Simulation summary

Q: What does DFT (r2SCAN) give for a (212)-oriented surface of Zn3P2S8 (P-4n2, #118) (remark: perhaps lowered by a distortion)?
A: The surface formation energy is 0.41 J m⁻².

Task: estimate the DFT (r2SCAN) result for a (111)-oriented surface of Pt2Ga (Fm-3m, #225).
Answer: WF 5.24 eV

Task: estimate the DFT (r2SCAN) result for Ba9BiV5O24 (Cm, #8).
Answer: magnetic moment per atom 0.00 μB/atom

Q: What does r2SCAN+rVV10 give for GaAl3Sb2As2 (P-4m2, #115)?
A: The crystallographic density D_x is 4.40 g/cm^3, the energy relative to competing phases is 32 meV/atom and the energy of cohesion is 3.63 eV/atom.

Q: What does hybrid DFT (HSE06) give for α-germanium(IV) nitride?
A: The calculated direct gap E_g^dir is 3.91 eV and the bandgap calculated with spin–orbit coupling (SOC) is 3.86 eV.

Task: estimate the r2SCAN+rVV10 result for Li4CdIn4Se5S4 (P-1, #2).
Answer: magnetic moment per atom 0.00 μB/atom

Q: What does DFT (r2SCAN) give for Hf2Ru5Ga2 (P3m1, #156)?
A: The enthalpy of formation is -0.49 eV/atom.

Q: What does DFT (r2SCAN) give for GeSBrCl (Pna2_1, #33)?
A: The shear modulus μ is 4 GPa and the Young's modulus is 9 GPa.

Task: estimate the DFT (r2SCAN) result for the (010) surface of ZnBeSi2N4 (Pc).
Answer: valence band maximum below the vacuum level 5.81 eV

Task: estimate the DFT (r2SCAN) result for Hf4MoC5 (I4/m, #87).
Answer: K_0 265 GPa

Q: What does DFT (r2SCAN) give for Ba3SrAl8 (R3m, #160)?
A: The shear modulus μ is 35 GPa and the Young's modulus is 83 GPa.

Q: What does DFT (r2SCAN) give for NaSn2(PO4)3 (R-3)?
A: The K_0 is 62 GPa.

Task: estimate the DFT (r2SCAN) result for Ru3IrTe8 (P2/m).
Answer: crystallographic density D_x 8.95 g/cm^3, energy relative to competing phases 30 meV/atom, energy of cohesion 4.04 eV/atom and total density of states (TDOS) at E_F 0.44 per eV per atom

Q: What does r2SCAN+rVV10 give for Ce2TeI2 (R-3m, #166) (remark: the magnetic order is undecided)?
A: The highest magnetic moment on any atom is 1.14 Bohr magnetons, the μ_0M is 0.15 T, the abs((N_↑ − N_↓)/(N_↑ + N_↓)) at E_F is 55 % and the magnetic energy difference ΔE = E_other − E_FM (lowest-energy other order) is 0.0 meV per magnetic atom.

Q: What does r2SCAN+rVV10 give for SnGeClF3 (P2_13, #198)?
A: The K_0 is 26 GPa.

Q: What does r2SCAN+rVV10 give for Ba5Sr2Cu2Bi (Cmc2_1, #36) (remark: the magnetic order is undecided)?
A: The magnetic moment per atom is 0.11 μB/atom.

Task: estimate the hybrid DFT (HSE06) result for Ru2O3 (ruthenium sesquioxide) (R-3c, #167).
Answer: magnetic moment per atom 0.00 μB/atom

Task: estimate the G₀W₀@r2SCAN, with the vacuum from r2SCAN result for a (001)-oriented surface of double perovskite Sr2NdSbO6 (remark: 4f levels left out).
Answer: electron affinity from one-shot GW 0.24 eV and G0W0 ionization potential of the most stable surface 6.45 eV

Task: estimate the r2SCAN+rVV10 result for the (0001) surface of Li2MgO2 (P63/mmc) (remark: from the mean of two faces 1.9 eV apart; the crystal distorts in a learned potential).
Answer: semilocal ionisation potential IP = E_vac − E_V 4.99 eV and EA (semi-local DFT) 0.64 eV

Q: What does DFT (r2SCAN) give for Ba2La8Al2Bi2O3 (I4/mmm, #139)?
A: The atomic volume is 28.9 Å^3/atom.

Q: What does DFT (r2SCAN) give for a (001)-oriented surface of TiIrPt2 (P4/mmm, #123)?
A: The WF is 4.69 eV.

Q: What does r2SCAN+rVV10 give for monoclinic digallium triselenide?
A: The enthalpy of formation is -0.69 eV/atom.
As measured, Ga2Se3 (phase not stated) has a formation enthalpy of -0.8416 eV/atom.

Q: What does hybrid DFT (HSE06) give for MgTaIrZn (F-43m, #216)?
A: The calculated direct gap E_g^dir is 1.95 eV and the bandgap calculated with spin–orbit coupling (SOC) is 1.43 eV.

Q: What does DFT (r2SCAN) give for HfZrOsAu2 (I4mm) (remark: the magnetic order is undecided)?
A: The magnetic moment per atom is 0.03 μB/atom.